Calculated properties

Q: What does r2SCAN+U+rVV10 shifted to the HSE06 gap give for RbKV2Cl8 (R-3)?
A: The onset of direct absorption at 1 per μm is 3.60 eV, the computed onset above band gap is 0.03 eV, the onset of direct absorption at 10 per μm is 3.74 eV, the direct absorption at 589 nm is 0.00 per μm and the efficiency of an ideal solar cell 0.5 μm thick by direct absorption is 0.9 %.

Q: What does r2SCAN give for Pd₈Ni₂Mg (P1̄, #2)?
A: The mean Bader basin volume (Mg) is 5.3 Å³, the mean Bader basin volume (Ni) is 11.3 Å³ and the mean Bader basin volume (Pd) is 16.4 Å³.